Calculated properties

GGA-PBEsol gives Al substituting for Ga (site 1 of 3) in Lu2CoGa8 (space group P4/mmm) (6.25% Al) a D(E) averaged from about 0.4 eV below to about 0.4 eV above E$_{F}$ of 0.348 states/eV per atom.
GGA-PBEsol predicts that monoclinic AuAlAsBr (010) (space group Cc, #9) (9.1 Å film) has an average nearest-neighbor distance of 2.422 Å, a geometric slab thickness excluding atomic radii of 8.544 Å and a minimum interatomic distance of 2.356 Å.
DFT-LDA gives monoclinic MgCdZn$_{8}$Se$_{10}$ (space group Pm, #6) a calculated electronic band gap of 1.02 eV.
DFT-LDA gives $\mathrm{V_{Y}}^{0}$ (site 3 of 3) in trigonal Y$_{3}$Sc$_{2}$GaN$_{6}$ (space group P3m1, #156) (36-atom cell) (remark: doubtful: the moment doesn't fit the electron count, so bands are partly filled on this k-mesh) a net μ$_{spin}$ per cell of 1.7 Bohr magnetons and a largest local spin magnetic moment μ$_{spin}$ of 0.297 Bohr magnetons.
MACE-MPA-0 (machine-learned potential) predicts that a nanosheet of rhombohedral Pt$_{2}$STe (space group R3m, #160) (1 layer) (remark: doubtful: it includes the strain energy of another functional's geometry) has an E$_{form}$ of -0.28 eV per atom.
HSEsol gives a nanosheet of BiSbSeTe$_{2}$ a calculated electronic band gap of 1.11 eV.
HSE03 gives orthorhombic titanium orthosilicate (010) (space group Cmmm, #65) (15.7 Å film) a calculated minimum direct band gap of 2.087 eV.
GGA-PBE predicts that P substituting for O (site 3 of 4) in BaSrTi2O6 (space group Cm) (16.7% P) (remark: doubtful: the moment doesn't fit the electron count, so bands are partly filled on this k-mesh) has a net μ$_{spin}$ per cell of 0.896 Bohr magnetons and a largest local spin magnetic moment μ$_{spin}$ of 0.257 Bohr magnetons.